Calculated properties

zirconium tantalum niobium nitride (Zr$_{2}$TaNb$_{2}$N$_{5}$) in Imm2, No. 44 / SevenNet-l3i5 (machine-learned potential) / lowest optical phonon at the zone centre (negative if imaginary): -84.36 cm⁻¹
yttrium aluminum oxide (YAl$_{3}$O$_{6}$) in R3, No. 146 / MACE-MPA-0 (machine-learned potential) / lowest optical phonon at the zone centre (negative if imaginary): 160.6 cm⁻¹
2H-tungsten diselenide, under biaxial strain of +1.2% in the (0001) plane / PBE+D3(BJ) / lowest optical phonon at the zone centre (negative if imaginary): 25.20 cm⁻¹ / mean electronic relative permittivity: 13.18
InS, sheet, +1.5% biaxial strain in its plane / PBEsol / lowest optical phonon at the zone centre (negative if imaginary): 45.22 cm⁻¹